Calculated properties

Formula & Symmetry & System & Theory & Remark & Defect–dislocation interaction energy at defect charge q = +1, with attraction counted as positive [eV] \\
\hline
GaN & P63mc & Si on Ga's site at the threading edge (a-type) dislocation, Burgers vector 1/3⟨11-20⟩, line along [0001], glide plane (1-100), core structure: 8 ring, one defect per 10.4 Å of line & HSE06 on r2SCAN geometries & the same calculation in r2SCAN missed its lab check in Si; the clean core has a lower form, which was corrected for & 1.08 \\